According to r²SCAN, an O atom (bonded to 2 In and 2 Ga; 2.80 Å from the defect) at an O vacancy (charge +2; the missing O was bonded to 2 In and 1 Ga; nearest metals Ga at 2.0 Å, In at 2.1 Å, In at 2.5 Å, In at 3.0 Å and In at 3.2 Å) in amorphous In-Ga oxide (In:Ga = 1:2) (remark: not checked against measurements; a learned potential made the glass; without the cell's charged background, about 0.2 eV higher per unit of positive charge; with the core hole its sign may differ) has an initial-state O 1s core-level binding energy shift relative to the O average in the defect-free film of 0.07 eV and a defect-induced initial-state shift in the O 1s binding energy of the same atom of 0.24 eV.
At the r²SCAN level, an O atom (bonded to 2 Ga and 1 Zn; 2.41 Å from the defect) at an O vacancy (charge +2; the missing O was bonded to 1 In, 1 Ga and 2 Zn; nearest metals Zn at 2.1 Å, Zn at 2.3 Å, Ga at 2.3 Å, In at 2.6 Å and Ga at 2.9 Å) in amorphous indium gallium zinc oxide with an atomic ratio of In:Ga:Zn = 1:1:4 (remark: not checked against measurements; a learned potential made the glass; without the cell's charged background, about 0.2 eV higher per unit of positive charge; with the core hole its sign may differ) shows an initial-state O 1s core-level binding energy shift relative to the O average in the defect-free film of 0.61 eV and a defect-induced initial-state shift in the O 1s binding energy of the same atom of 0.23 eV.
At the r²SCAN level, an O atom (neighbours Ga at 1.86 Å (which has 4 O), Ga at 1.91 Å (4 O), Ga at 2.06 Å (5 O); 1.6 Å from the defect) at an O vacancy (charge +2; the missing O was bonded to 2 Ga and 1 Zn; nearest metals Ga at 2.0 Å, Ga at 2.1 Å, Zn at 2.5 Å, Ga at 3.6 Å and Zn at 3.7 Å) in a-Ga-Zn-O (cation ratio Ga:Zn = 5:1) (remark: not checked against measurements; a learned potential made the glass; without the cell's charged background, about 0.2 eV higher per unit of positive charge; with the core hole its sign may differ) shows an initial-state O 1s core-level binding energy shift relative to the O average in the defect-free film of 0.87 eV and a defect-induced initial-state shift in the O 1s binding energy of the same atom of 1.32 eV.
At the r²SCAN level, an O atom (bonded to 2 In and 2 Zn; 2.75 Å from the defect) at interstitial H (charge -1; as H on metal; nearest metals Zn at 1.6 Å, In at 1.8 Å, Zn at 2.3 Å, Zn at 3.3 Å and In at 3.4 Å) in a-In-Zn-O (cation ratio In:Zn = 1:2) (remark: not checked against measurements; a learned potential made the glass; usually not the lowest form at this charge; without the cell's charged background, about 0.2 eV higher per unit of positive charge; with the core hole its sign may differ) shows an initial-state O 1s core-level binding energy shift relative to the O average in the defect-free film of -0.08 eV and a defect-induced initial-state shift in the O 1s binding energy of the same atom of -0.18 eV.